Calculated properties

wurtzite GaN (No. 186), complex formed by a Mn-for-Ga substitution and a F-for-N substitution (Mn_{Ga}–F_{N}), charge +2, spin 2, about Cs symmetry, nucleus: Ga with 4 N at 1.93 to 1.97 Å, 3.02 Å from the atom with the most spin, mean of 2 alike by DD-PBE0 on HSE06 geometries (remark: the isotropic part lacks core polarization) => Fermi contact term for ⁶⁹Ga 13.0 MHz, ⁶⁹Ga anisotropic hyperfine parameter b (A∥ = a + 2b) 1.19 MHz